Calculated properties

Crystal, System, Theory, Remark, Result
dissociation of SiClI2* into SiClI* and I* on Si-terminated hexagonal MoSi2(10-11), -, optB88-vdW//rev-vdW-DF2, not checked against measurements; the surface itself rearranges, reaction energy (each species adsorbed separately) -0.87 eV
amorphous HfO2 surface with OH at an areal density of 6.7 nm⁻², "surface Hf atom (bonded to 6 O, and to Cl of the adsorbate; 1.4 Å below the adsorbate-free surface's top heavy atom) beside reacted MoOCl4 (split into Cl3MoO (on O) and Cl (on Hf)), surface coverage 0.84 nm⁻²", PBEsol ΔSCF on r2SCAN+rVV10 geometries, "its lab check passed, but had no case like this; one small patch, and a learned potential made the glass; other products may be lower; less sure for a transition metal in a compound", core-level Hf 4f7/2 binding-energy shift (relative to the substrate's own line) 0.69 eV
(0001) surface of GaN with three quarters of the outermost gallium atoms bonded to NH2 and the remainder to NH3, "band of the N-H stretch of hydrogen-bonded NH3 bonded to Ga (mixed with the N-H stretch of hydrogen-bonded NH2 bonded to Ga; the highest in wavenumber of 3 such; 3 modes per cell), cell area 1.0 nm²", r2SCAN+rVV10, the slab has an unscreened polarization field; rough for a hydrogen-bonded group, anharmonic wavenumber (Morse estimate) 3166 cm-1
dissociative electron capture by gaseous CH3CHFCH3 to form atomic hydrogen and CH3CHFCH2⁻ (a loose cluster of fragments), parent molecule: 2-fluoropropane, ωB97M-V//ωB97X-D3(BJ), not checked against measurements, thermochemical threshold energy at 0 K 2.60 eV
gaseous MnO2Cl, name: chlorodioxomanganese, ωB97M-V//ωB97X-D3(BJ), a ground state's spin is unsure, O 2p share of the extra electron's orbital in the relaxed anion 70 %; Mn 3d share of the extra electron's orbital in the relaxed anion 28 %; root-mean-square radius of the extra electron's orbital in the relaxed anion 1.3 Å
reaction TiCpCl3* → TiCl3* + (Cp)* on Si-terminated C54-TiSi2(111) precovered with 8.8 Cl per nm², surface cell area 1.36 nm², harmonic transition-state theory on r2SCAN+rVV10//rev-vdW-DF2, "the same calculation in rev-vdW-DF2 missed its lab check on clean surfaces' barriers; the surface itself rearranges; the layer rearranges into a lower form than its reference; counts from the reactant's rearranged layer; the top may be too high, as its layer is in a higher form than the reactant's; the search may have missed a lower arrangement of the layer; may include a further rebuilding of the surface; a lower path may have been missed; only an estimate, as no saddle converged; may be too fast, as any rise to the separated fragments isn't counted", log10 of the forward rate constant in s⁻¹ (200 °C) -29.2; log10 of the forward rate constant in s⁻¹ (300 °C) -21.7; log10 of the forward rate constant in s⁻¹ (400 °C) -16.4
HCHO on the (211) surface of rhodium, -, rev-vdW-DF2, this method missed its lab check on binding energies, harmonic free energy of adsorption at 10 Pa (200 °C) -0.22 eV; harmonic free energy of adsorption at 10 Pa (300 °C) 0.03 eV; harmonic free energy of adsorption at 10 Pa (400 °C) 0.27 eV
amorphous oxide with a metal composition of In:Ga:Zn = 1:1:4, "O atom (neighbours Ga at 1.86 Å (which has 4 O), Zn at 1.94 Å (4 O), In at 2.21 Å (5 O); 2.61 Å from the defect) at an O vacancy (charge +2; the missing O was bonded to 2 In and 2 Zn; nearest metals Zn at 2.4 Å, In at 2.4 Å, In at 2.4 Å, Zn at 2.9 Å and Zn at 3.4 Å)", LAK ΔSCF on r2SCAN geometries, "not checked against measurements; a learned potential made the glass; without the cell's charged background, about 0.2 eV higher per unit of positive charge", core-level O 1s binding-energy shift (relative to its element's mean in the defect-free film) 0.68 eV
gaseous RuO2, at 10 Pa with 100 Pa N2 as the bath gas, unimolecular rate theory on PBE0-D3(BJ), "the same calculation in ωB97M-V missed its lab check on main-group rates; the fastest channel needs a change of spin, so may be far slower; spin-orbit coupling is treated only roughly", log10 of an upper bound on the total one-step unimolecular decomposition rate in s⁻¹ (100 °C) -58.2; log10 of an upper bound on the total one-step unimolecular decomposition rate in s⁻¹ (200 °C) -43.9; log10 of an upper bound on the total one-step unimolecular decomposition rate in s⁻¹ (300 °C) -34.6; log10 of an upper bound on the total one-step unimolecular decomposition rate in s⁻¹ (400 °C) -28.1
dissociative electron attachment to gas-phase YH3 yielding H⁻ and YH2, -, CCSD(T)//ωB97X-D3(BJ), not checked against measurements, thermochemical threshold energy at 0 K 2.37 eV
the gas-phase dissociative electron attachment e⁻ + Ru(acac)2(CO) → Ru(acac)2⁻ + CO, acac: acetylacetonato, B2GP-PLYP-D3(BJ)//ωB97X-D3(BJ), not checked against measurements, thermochemical threshold energy at 0 K 0.66 eV
gas-phase reaction CuO → Cu + O, -, a collision-limit estimate on r2SCAN-D4//PBE0-D3(BJ) with Lindemann falloff, not checked against measurements, "log10 of an upper bound on the rate constant in s⁻¹ (300 °C, in 100 Pa of N2) -21.8"
"second transition state in the aqueous cleavage of the Si-H bond of SiH-H on an edge of a ten-atom cage cut from silicon and capped with H, as on a (100) face (a cluster model of silicon) by HF", "3 further explicit waters, etchant at 1 mol/L, associative path; at this point: Si-H breaks and H transfer", ωB97M-V/SMD//B3LYP-D4, -, Si-H Wiberg bond order (bond to the leaving group) 0.41; intrinsic atomic orbital charge on the central Si 0.64 e; intrinsic atomic orbital charge on the leaving H -0.29 e
CNH adsorbed on Si-terminated PtSi(011) (axes b < a < c), -, rev-vdW-DF2, this method missed its lab check, "formation energy (against CH4(g), NH3(g) and H2(g)) 2.71 eV"
the third transition state in the aqueous cleavage of the Ga-O bond of Ga(OH)2(H2O)-OGa(OH)2(H2O) (a cluster model of Ga2O3) by NH2OH (by its O), "3 further explicit waters, etchant at 1 mol/L, a path on which the metal first binds the new group; at this point: Ga-O breaks", B3LYP-D4/C-PCM, -, Ga-O distance (bond to the leaving group) 2.754 Å; magnitude of the imaginary frequency 102 cm-1
single H trapped at an O vacancy in amorphous Ga–Zn–O with an Ga:Zn cation ratio of 1:2, "Zn–H configuration (1.53 Å), 2.73 Å between H and the closest O, charge state q = -1", DFT-r2SCAN, a learned potential made the glass; this method's wavenumbers just missed their lab check, highest harmonic wavenumber of H 1857 cm-1; Bader charge of H -0.36 e
an isolated pair of neutral Cr and Mo atoms, lowest electronic state found, scalar-relativistic r2SCAN, -, highest occupied orbital energy (0.25 Å apart) -6.24 eV; highest occupied orbital energy (0.3 Å apart) -5.52 eV; highest occupied orbital energy (0.35 Å apart) -5.08 eV; highest occupied orbital energy (0.4 Å apart) -5.77 eV; highest occupied orbital energy (0.45 Å apart) -4.57 eV; highest occupied orbital energy (0.5 Å apart) -3.19 eV
reaction SiHOCH(CH2N(CH3)2)(CH3)* → dmap* + SiH* on Ni/Si-terminated NiSi(010) (axes b < a < c), dmap: 1-dimethylamino-2-propoxide, harmonic transition-state theory on r2SCAN+rVV10//rev-vdW-DF2, the same calculation in rev-vdW-DF2 missed its lab check on barriers, "log10 of the forward rate constant in s⁻¹ (200 °C) 11.7; log10 of the forward rate constant in s⁻¹ (300 °C) 11.8; log10 of the forward rate constant in s⁻¹ (400 °C) 11.9; log10 of the backward rate constant in s⁻¹ (300 °C, per site at unit coverages) 7.3"
"tetragonal ZrO2 in P42/nmc with Ca at 3.12% of the cation sites, compensating O vacancies at 1.56% and non-compensating O vacancies at 3.12% of the O sites", "0 GPa, Zr31CaO61 quasirandom supercell, single configuration", DFT-r2SCAN, not checked against measurements, shortest edge of the pseudocubic cell 5.097 Å; middle edge of the pseudocubic cell 5.098 Å; longest edge of the pseudocubic cell 5.204 Å
the third transition state in the aqueous cleavage of the Ge-Ge bond of GeH2(OH)-GeH3 (a cluster model of germanium) by HF, "3 further explicit waters, etchant at 1 mol/L, associative path; at this point: 2 H transfers", B3LYP-D4/C-PCM, -, Ge-Ge distance (bond to the leaving group) 5.504 Å; magnitude of the imaginary frequency 479 cm-1
surface obtained by adding 5.1 HCl units per nm² to clean Si(100) with p(2×2) dimer buckling, "recoil ejection of SiHCl from the surface, SiHCl recoiling as a unit along the outward normal, bound to the surface by 2 Si–Si bonds, its Si initially 1.93 Å below the uppermost atom, 1.18 nm² supercell at 0 K", r2SCAN molecular dynamics, this method missed its lab check on differences between elements' cohesive energies; the threshold for a recoil of one of its atoms alone could be quite different, threshold recoil energy 5.89 eV; ratio of the threshold recoil energy to the frozen-atom removal energy 1.36
wurtzite AlN doped with 25% Lu on the cation sites, "zero stress, one Al36Lu12N48 SQS supercell, coherent switching path through the planar layered-hexagonal structure", DFT-PBEsol, not checked against measurements, "switching barrier 152.4 meV per formula unit; energy of the reversed state relative to the start, with the dopants left in place 6.9 meV per formula unit; spontaneous polarization (half the charge switched along c) 114.1 μC/cm²"
"a single Cu adatom at an A step (with a square microfacet), with Sb in every second site of its edge, of Cu(111)", -, transition-state theory on RPBE with r2SCAN+rVV10's prefactor, "the same calculation in r2SCAN+rVV10 missed its lab check on barriers; the adatom is metastable, as it's lower once it enters or rearranges the surface; the added element's arrangement is assumed; only a scale, as the barrier is under 3 kT", rate per path of hopping on the terrace (100 °C) 1.4e+11 s⁻¹; rate per path of hopping on the terrace (250 °C) 2.9e+11 s⁻¹; rate per path of hopping on the terrace (400 °C) 4.5e+11 s⁻¹
"aqueous conversion of [In(C2H3O2)2(H2O)4]⁺ (octahedral, singlet, ligand bound by 2 carboxyl O) to [In(C2H3O2)2(H2O)5]⁺ (pentagonal bipyramidal, singlet, ligand bound by 2 carboxyl O)", "balanced by liquid water; ligand, in any protonation state: acetate", ωB97M-V/SMD//B3LYP-D4 with 12 explicit outer waters and a learned potential's vibrations, not checked against measurements; unsure by about 10 kJ/mol, standard Gibbs energy change at 25 °C 30.0 kJ/mol